Calculated properties

According to PBEsol+U, the cesium tin zinc telluride Cs2SnZn2Te4 [C2/m] has a theoretical minimum vertical band gap of 0.898 eV.

At the PBEsol level, In2Ga2AsP2Sb [P2] (+1% biaxial strain in the (100) plane) shows a strain energy of 1.413 meV/atom and a half-trace of the in-plane stress tensor (compression negative) of 0.885 GPa.

According to PBEsol, NbZn [P21/m] has a frequency of the lowest Γ-point optical mode (negative values denote imaginary frequencies) of 122.8 cm^-1, a λe-ph of 0.459 and a mean free path le of conduction electrons at 300 K of 4.812 nm.

According to MACE-MPA-0+D3(BJ) (machine-learned potential), BiSbAlS4Br [Cm] (-0.8% biaxial strain in the (001) plane) has a strain energy of 0.798 meV/atom and a half-trace of the in-plane stress tensor (compression negative) of -0.685 GPa.

At the vdW-DF2 level, ZrHf2O [Cmmm] shows an average DOS within approximately ±0.4 eV of the Fermi level of 0.547 states/eV per atom.

At the WC level, the barium nickel zinc bromide BaNiZnBr6 [P312] shows a c44 of 14.77 GPa, a maximum local spin moment of 1.361 μ_B, a ν_VRH of 0.345, a longitudinal sound speed in the polycrystalline material of 3.195 km/s, a speed of sound (shear waves, polycrystal) of 1.553 km/s and a Debye temperature (elastic) of 167.4 K.

According to r2SCAN, the lead mercury magnesium sulfide PbHg2MgS4 [I-4] has a cell volume per atom of 27.2 Å^3/atom.

According to r2SCAN+SOC, intermetallic Ti2Sn [P63/mmc] (at 12 GPa) has a theoretical band gap Eg of 0.00 eV.